Calculated properties

Q: What does r2SCAN give for hexagonal SrPdP in P$\bar{6}$m2?
A: The ρλ figure of merit for basal-plane transport is 11.26 10⁻¹⁶ Ω m² and the product of resistivity and electron mean free path along the c direction is 77.19 10⁻¹⁶ Ω m².

Task: estimate the r2SCAN result for rhombohedral Nb$_{2}$AuC in R$\bar{3}$m.
Answer: ρλ figure of merit for basal-plane transport 9.441 10⁻¹⁶ Ω m² and product of resistivity and electron mean free path along the c direction 17.73 10⁻¹⁶ Ω m²

Q: What does r2SCAN give for LiVPd2 in P4/mmm?
A: The ρλ figure of merit for basal-plane transport is 7.738 10⁻¹⁶ Ω m² and the product of resistivity and electron mean free path along the c direction is 7.846 10⁻¹⁶ Ω m².

Q: What does BEEF-vdW give for tetragonal LiCuH in P4/mmm (constrained to the LiPdH lattice)?
A: The ρλ figure of merit for basal-plane transport is 8.893 10⁻¹⁶ Ω m² and the product of resistivity and electron mean free path along the c direction is 11.69 10⁻¹⁶ Ω m².

Q: What does r2SCAN give for tetragonal Ti$_{2}$VPt in P4/mmm?
A: The ρλ figure of merit for basal-plane transport is 7.013 10⁻¹⁶ Ω m² and the product of resistivity and electron mean free path along the c direction is 13.71 10⁻¹⁶ Ω m².

Q: What does SCAN give for fcc Ca in Fm-3m (+3% uniaxial strain along [111])?
A: The ρλ figure of merit for basal-plane transport is 11.86 10⁻¹⁶ Ω m² and the product of resistivity and electron mean free path along the c direction is 13.34 10⁻¹⁶ Ω m².

Q: What does PBEsol give for tetragonal SrHf$_{2}$Pt$_{2}$ in I4/mmm?
A: The ρλ figure of merit for basal-plane transport is 16.75 10⁻¹⁶ Ω m², the product of resistivity and electron mean free path along the c direction is 26.12 10⁻¹⁶ Ω m², the Poisson's ratio ν$_{H}$ in the Hill approximation is 0.327, the longitudinal wave speed c$_{L}$ in a polycrystal is 3.732 km s⁻¹, the S-wave velocity of the polycrystalline material is 1.893 km s⁻¹ and the θ$_{D}$ from elastic constants is 222.6 K.

Task: estimate the r2SCAN result for tetragonal VPtAl$_{2}$ in P4/mmm.
Answer: ρλ figure of merit for basal-plane transport 11.54 10⁻¹⁶ Ω m² and product of resistivity and electron mean free path along the c direction 11.48 10⁻¹⁶ Ω m²

Task: estimate the BEEF-vdW result for Ti2N in P-3m1.
Answer: ρλ figure of merit for basal-plane transport 8.755 10⁻¹⁶ Ω m² and product of resistivity and electron mean free path along the c direction 7.292 10⁻¹⁶ Ω m²

Task: estimate the PBEsol result for tetragonal TiNi$_{2}$P$_{2}$ in I4/mmm.
Answer: ρλ figure of merit for basal-plane transport 17.98 10⁻¹⁶ Ω m², product of resistivity and electron mean free path along the c direction 21.14 10⁻¹⁶ Ω m², Poisson's ratio ν$_{H}$ in the Hill approximation 0.392, longitudinal wave speed c$_{L}$ in a polycrystal 6.387 km s⁻¹, S-wave velocity of the polycrystalline material 2.690 km s⁻¹ and θ$_{D}$ from elastic constants 395.7 K

Q: What does r2SCAN give for tetragonal TaIrAl in I4mm?
A: The ρλ figure of merit for basal-plane transport is 12.20 10⁻¹⁶ Ω m² and the product of resistivity and electron mean free path along the c direction is 10.09 10⁻¹⁶ Ω m².

Q: What does r2SCAN give for AgGa2Ge in P4/mmm (on the lattice of MgGa2Ge) (remark: doubtful: it relaxed to a cell whose proportions differ from the given one's by over 8%)?
A: The ρλ figure of merit for basal-plane transport is 8.072 10⁻¹⁶ Ω m² and the product of resistivity and electron mean free path along the c direction is 7.232 10⁻¹⁶ Ω m².

Q: What does PBEsol give for tetragonal LaCuNiP$_{2}$ in I$\bar{4}$m2?
A: The ρλ figure of merit for basal-plane transport is 14.09 10⁻¹⁶ Ω m², the product of resistivity and electron mean free path along the c direction is 11.61 10⁻¹⁶ Ω m², the Poisson's ratio ν$_{H}$ in the Hill approximation is 0.317, the longitudinal wave speed c$_{L}$ in a polycrystal is 5.040 km s⁻¹, the S-wave velocity of the polycrystalline material is 2.607 km s⁻¹ and the θ$_{D}$ from elastic constants is 346.5 K.

Q: What does PBEsol give for tetragonal Mg$_{3}$Pt$_{2}$Ag in P4/mmm?
A: The ρλ figure of merit for basal-plane transport is 13.43 10⁻¹⁶ Ω m², the product of resistivity and electron mean free path along the c direction is 10.00 10⁻¹⁶ Ω m², the Poisson's ratio ν$_{H}$ in the Hill approximation is 0.306, the longitudinal wave speed c$_{L}$ in a polycrystal is 4.120 km s⁻¹, the S-wave velocity of the polycrystalline material is 2.176 km s⁻¹ and the θ$_{D}$ from elastic constants is 286.6 K.

Q: What does r2SCAN give for tetragonal Ti$_{2}$Ag in I4/mmm?
A: The ρλ figure of merit for basal-plane transport is 17.88 10⁻¹⁶ Ω m² and the product of resistivity and electron mean free path along the c direction is 10.67 10⁻¹⁶ Ω m².

Task: estimate the PBEsol result for tetragonal LaAu$_{2}$ZnGe in I$\bar{4}$m2.
Answer: ρλ figure of merit for basal-plane transport 12.33 10⁻¹⁶ Ω m², product of resistivity and electron mean free path along the c direction 24.03 10⁻¹⁶ Ω m², Poisson's ratio ν$_{H}$ in the Hill approximation 0.385, longitudinal wave speed c$_{L}$ in a polycrystal 3.577 km s⁻¹, S-wave velocity of the polycrystalline material 1.547 km s⁻¹ and θ$_{D}$ from elastic constants 190.2 K

Q: What does r2SCAN give for tetragonal AlIrZn$_{2}$ in I$\bar{4}$m2?
A: The ρλ figure of merit for basal-plane transport is 11.64 10⁻¹⁶ Ω m² and the product of resistivity and electron mean free path along the c direction is 20.43 10⁻¹⁶ Ω m².

Task: estimate the r2SCAN result for hexagonal TaCu in P$\bar{6}$m2 (constrained to the TaAl lattice).
Answer: ρλ figure of merit for basal-plane transport 12.68 10⁻¹⁶ Ω m² and product of resistivity and electron mean free path along the c direction 11.88 10⁻¹⁶ Ω m²

Task: estimate the r2SCAN result for tetragonal Ti$_{2}$Ir in I4/mmm.
Answer: ρλ figure of merit for basal-plane transport 12.99 10⁻¹⁶ Ω m² and product of resistivity and electron mean free path along the c direction 22.92 10⁻¹⁶ Ω m²

Q: What does PBEsol give for WNi2Al3 in P4/mmm?
A: The ρλ figure of merit for basal-plane transport is 13.66 10⁻¹⁶ Ω m², the product of resistivity and electron mean free path along the c direction is 15.14 10⁻¹⁶ Ω m², the Poisson's ratio ν$_{H}$ in the Hill approximation is 0.300, the longitudinal wave speed c$_{L}$ in a polycrystal is 6.050 km s⁻¹, the S-wave velocity of the polycrystalline material is 3.233 km s⁻¹ and the θ$_{D}$ from elastic constants is 459.3 K.

Q: What does r2SCAN give for tetragonal Hf$_{2}$WAg in P4/mmm?
A: The ρλ figure of merit for basal-plane transport is 11.31 10⁻¹⁶ Ω m² and the product of resistivity and electron mean free path along the c direction is 11.00 10⁻¹⁶ Ω m².

Q: What does r2SCAN give for tetragonal IrRu$_{2}$ in I4/mmm?
A: The ρλ figure of merit for basal-plane transport is 4.166 10⁻¹⁶ Ω m² and the product of resistivity and electron mean free path along the c direction is 5.376 10⁻¹⁶ Ω m².

Q: What does r2SCAN+rVV10 give for tetragonal ZrTi$_{2}$Pd in P4/mmm?
A: The ρλ figure of merit for basal-plane transport is 9.950 10⁻¹⁶ Ω m² and the product of resistivity and electron mean free path along the c direction is 16.68 10⁻¹⁶ Ω m².

Q: What does r2SCAN give for tetragonal V$_{2}$In in I4/mmm (-1.5% strain applied along the [001] axis)?
A: The ρλ figure of merit for basal-plane transport is 8.799 10⁻¹⁶ Ω m², the product of resistivity and electron mean free path along the c direction is 47.64 10⁻¹⁶ Ω m², the elastic strain energy is 1.918 meV atom⁻¹ and the longitudinal stress in uniaxial tension (+) or compression (−) is -2.575 GPa.

Task: estimate the r2SCAN result for tetragonal Au$_{3}$Zn in P4/mmm.
Answer: ρλ figure of merit for basal-plane transport 8.921 10⁻¹⁶ Ω m² and product of resistivity and electron mean free path along the c direction 9.358 10⁻¹⁶ Ω m²

Task: estimate the PBEsol result for tetragonal LaIrGe in P4/nmm.
Answer: ρλ figure of merit for basal-plane transport 36.18 10⁻¹⁶ Ω m², product of resistivity and electron mean free path along the c direction 27.64 10⁻¹⁶ Ω m², Poisson's ratio ν$_{H}$ in the Hill approximation 0.272, longitudinal wave speed c$_{L}$ in a polycrystal 3.588 km s⁻¹, S-wave velocity of the polycrystalline material 2.008 km s⁻¹ and θ$_{D}$ from elastic constants 240.1 K

Task: estimate the r2SCAN result for Ti2GaN in R-3m.
Answer: ρλ figure of merit for basal-plane transport 15.35 10⁻¹⁶ Ω m², product of resistivity and electron mean free path along the c direction 15.31 10⁻¹⁶ Ω m² and relative energy vs. the P63/mmc polymorph 52.15 meV atom⁻¹

Q: What does PBEsol give for CaRhSi in P4/nmm?
A: The ρλ figure of merit for basal-plane transport is 15.91 10⁻¹⁶ Ω m², the product of resistivity and electron mean free path along the c direction is 17.30 10⁻¹⁶ Ω m², the Poisson's ratio ν$_{H}$ in the Hill approximation is 0.228, the longitudinal wave speed c$_{L}$ in a polycrystal is 5.432 km s⁻¹, the S-wave velocity of the polycrystalline material is 3.223 km s⁻¹ and the θ$_{D}$ from elastic constants is 397.4 K.

Task: estimate the PBEsol result for rhombohedral MoN in R3m.
Answer: ρλ figure of merit for basal-plane transport 5.139 10⁻¹⁶ Ω m² and product of resistivity and electron mean free path along the c direction 39.52 10⁻¹⁶ Ω m²

Task: estimate the r2SCAN result for tetragonal La$_{3}$ZnGa$_{2}$ in P4/mmm.
Answer: ρλ figure of merit for basal-plane transport 23.37 10⁻¹⁶ Ω m², product of resistivity and electron mean free path along the c direction 19.62 10⁻¹⁶ Ω m², Poisson's ratio ν$_{H}$ in the Hill approximation 0.284, longitudinal wave speed c$_{L}$ in a polycrystal 3.692 km s⁻¹, S-wave velocity of the polycrystalline material 2.027 km s⁻¹ and θ$_{D}$ from elastic constants 224.9 K

Task: estimate the PBEsol result for NbNi2Al3 in P4/mmm.
Answer: ρλ figure of merit for basal-plane transport 12.17 10⁻¹⁶ Ω m², product of resistivity and electron mean free path along the c direction 12.03 10⁻¹⁶ Ω m², Poisson's ratio ν$_{H}$ in the Hill approximation 0.283, longitudinal wave speed c$_{L}$ in a polycrystal 6.767 km s⁻¹, S-wave velocity of the polycrystalline material 3.724 km s⁻¹ and θ$_{D}$ from elastic constants 522.4 K

Q: What does r2SCAN give for D022 VNi$_{3}$ in I4/mmm?
A: The ρλ figure of merit for basal-plane transport is 12.53 10⁻¹⁶ Ω m² and the product of resistivity and electron mean free path along the c direction is 11.49 10⁻¹⁶ Ω m².